Simulation summary

## interstitial boron at the Σ = 11 (113)[1-10] symmetrical tilt grain boundary in fluorite-type NiSi2, one solute atom per 0.72 nm²
RPBE results
remark: not checked against measurements
segregation energy from an interstitial site in bulk NiSi2 (negative if bound) (most stable site): -2.73 eV